First-principles data

Formula; Symmetry; Case; experiment; Functional; Remark; Bulk modulus K [GPa]
UGeS; I4/mmm, tetragonal; -; -; PBEsol; -; 111
Pd2BiTe3; P-3m1, trigonal; -; -; PBEsol; -; 64
simple cubic antimony; -; -; Sb (R-3m): bulk modulus = 42 GPa (298 K); r²SCAN; -; 59
Pt6Mn5Ru; C2/m, monoclinic; -; -; MACE-MPA-0 (machine-learned potential); not the ground state; 176
CaZn; Pm-3m, cubic; -; -; vdW-DF-cx; -; 50
Co8Ni; I4/mmm, tetragonal; -; -; PBEsol; -; 244
In2GaAl2BAs6; P1, triclinic; P1 chemical order, 60% hetero-pairs; -; PET-OMAD-S+D3(BJ) (machine-learned potential); -; 71
WMnFeZn; F-43m, cubic; -; -; PBEsol; -; 258
ordered SrAuIn0.5Ga2.5; C2, monoclinic; using the Sr2Zn2InGa5 cell parameters; -; PET-OMat-S (machine-learned potential); -; 59
Hf4SnBN4; I4/m, tetragonal; -; -; MACE-MPA-0 (machine-learned potential); -; 164
Hg3Sn2Se2Te3; C2/m, monoclinic; -; -; PBEsol; -; 54
ordered Sn0.125Si0.875; P-4m2, tetragonal; using the GeSi7 cell parameters; -; r²SCAN; -; 113
UPb2; Cmmm; -; -; PET-OMat-S (machine-learned potential); -; 52
ZrSnMoO6; Cm, monoclinic; -; -; PET-OMat-S (machine-learned potential); doubtful: it relaxed to a cell whose proportions differ from the given one's by over 8%; 119
Ni; Fm-3m; -; bulk modulus = 177.3 GPa (293 K, unmagnetised, soft); r2SCAN+rVV10; -; 224
SrTaBiO6; P312, trigonal; -; -; MACE-MPA-0 (machine-learned potential); -; 77
ordered CuAl0.5Ga0.5O2; R-3m, rhombohedral; -; -; MACE-MPA-0+D3(BJ) (machine-learned potential); -; 162
LuIn3; Pm-3m; on the lattice of NpIn3; -; PBEsol; -; 56
SrMg2Bi2O8; R-3, rhombohedral; -; -; MACE-MPA-0 (machine-learned potential); -; 50
Sc6ZnSe2; P-62m, hexagonal; -; -; PET-OMat-S (machine-learned potential); -; 73
MgNi5; Cmmm, orthorhombic; -; -; PBEsol; -; 173
Co2Ni; C2/m; -; -; SevenNet-0 (machine-learned potential); -; 158
Mg5Ir6Al; Immm; -; -; r²SCAN; -; 169
Mg2Lu2O5; P63/mmc, hexagonal; -; -; MACE-MPA-0 (machine-learned potential); -; 123
Hf3FeNi2; P4/mmm, tetragonal; -; -; PET-OMat-S (machine-learned potential); -; 147
HfMo3V2N6; P3m1, trigonal; -; -; MACE-MPA-0 (machine-learned potential); -; 333
HfFe2In; P4/mmm, tetragonal; -; -; LDA; -; 188
Sc3ZnC; Cmcm, orthorhombic; -; -; MACE-MPA-0 (machine-learned potential); -; 72
ordered Ga0.2Al0.8P0.2As0.8; Imm2, orthorhombic; -; -; r²SCAN; -; 79
Na2ZrSeO6; R-3, rhombohedral; -; -; MACE-MPA-0 (machine-learned potential); -; 135
TaZn3; I4/mmm, tetragonal; -; -; PBEsol; -; 140
ordered Sr0.25Ca0.75Po; Pm-3m, cubic; -; -; PET-MAD-S 1.6 (machine-learned potential); -; 37